Computed values

We ran DFT (r2SCAN) on interfacial Ni in the Rh(111)/Ta-TaN(0001) coincidence interface (Ta-terminated TaN, WC structure type) (interfacial solute density of one atom per 1.00 nm², 16:13 surface cells in coincidence at 13.9°, TaN side strained by 1.5% and 1.5%) (remark: not checked against measurements; an idealized interface, with no sites tried inside the TaN; the host has moments that may be an artifact; the conductor would break within itself first) and found that its fracture-surface segregation energy of a solute from a substitutional site in bulk Rh to the TaN fracture surface, negative if bound is -0.49 eV.